r²SCAN gives Au substituting for Pd in PdAg5 (space group Cmmm) (1 in 6) a unit cell dimension a of 4.106 angstrom, a unit cell dimension b of 12.01 angstrom, a lattice constant c of 4.111 angstrom, an average distance from the impurity site to the 12 nearest atoms of 2.892 angstrom and a per-atom volume change ΔV/V0 of 0.483 %.
r²SCAN predicts that a niobium-for-tantalum substitution in Ti₃TaRu₂ (space group P4/mmm) (substituted fraction x = 1/4) has a unit cell dimension a of 3.071 angstrom, a lattice constant c of 9.802 angstrom, an average distance from the impurity site to the 14 nearest atoms of 2.989 angstrom and a per-atom volume change ΔV/V0 of 0.016 %.
r²SCAN predicts that Mg2VO4 (space group Fd-3m) has a unit cell dimension a of 8.328 angstrom. Experiment gives it a = 8.39 Å (inverse spinel).
r²SCAN gives an ultrathin sheet of Bi₄Sb₂SeTe₈ a unit cell dimension a of 4.334 angstrom, a unit cell dimension b of 11.51 angstrom and a distance between the outermost atomic planes of 7.410 angstrom.
r2SCAN+rVV10 predicts that a manganese-for-scandium substitution in ScInTe₃ (space group Cc) (substituted fraction x = 1/6) has a unit cell dimension a of 4.272 angstrom, a unit cell dimension b of 21.59 angstrom, a lattice constant c of 7.060 angstrom, an average distance from the impurity site to the 6 nearest atoms of 2.884 angstrom and a per-atom volume change ΔV/V0 of -1.408 %.
GGA-PBEsol predicts that a film with its surfaces parallel to the (110) planes of RhPt₂Ni₂Al₅ (thickness ≈ 8 Å, indices referred to the ordered cell) has a unit cell dimension a of 4.156 angstrom, a unit cell dimension b of 15.13 angstrom, a mean NN distance of 2.493 angstrom and a distance between the outermost atomic planes of 6.479 angstrom.
GGA-PBEsol gives a tantalum-for-indium substitution in Pd₃In (space group Pm3̄m) (substituted fraction x = 1/8) a unit cell dimension a of 3.961 angstrom, an average distance from the impurity site to the 12 nearest atoms of 2.750 angstrom and a per-atom volume change ΔV/V0 of -0.656 %.
r²SCAN predicts that HfTaNb₆ (space group Amm2) has a unit cell dimension a of 4.633 angstrom, a unit cell dimension b of 6.721 angstrom and a lattice constant c of 9.511 angstrom.
r²SCAN gives a ruthenium-for-vanadium substitution in wakefieldite (yttrium vanadate) (substituted fraction x = 1/6) a unit cell dimension a of 7.141 angstrom, a lattice constant c of 6.337 angstrom, an average distance from the impurity site to the 4 nearest atoms of 1.812 angstrom and a per-atom volume change ΔV/V0 of 0.955 %.
r²SCAN predicts that Ba substituting for Sr (9-fold site) in SrGe2 (space group Pnma) (1 in 8) has a unit cell dimension a of 8.879 angstrom, a unit cell dimension b of 6.619 angstrom, a lattice constant c of 11.29 angstrom, an average distance from the impurity site to the 9 nearest atoms of 3.401 angstrom and a per-atom volume change ΔV/V0 of 2.071 %.
r²SCAN predicts that CuInSiO₄ (space group Imma) has a unit cell dimension a of 5.727 angstrom, a unit cell dimension b of 6.983 angstrom and a lattice constant c of 7.714 angstrom.
r²SCAN gives Ba₃SiCl₂ (space group Immm) a unit cell dimension a of 4.801 angstrom, a unit cell dimension b of 6.569 angstrom and a lattice constant c of 13.89 angstrom.